Calculated properties

DFT (PBEsol) gives hexagonal La2O3 (P-3m1) (+1.6% biaxial strain in the (0001) plane) an electron effective mass m* of 1.21 mₑ.

DFT (PBE) predicts that LuAlSe3 (C2/m, No. 12) has an electron effective mass m* of 0.53 mₑ.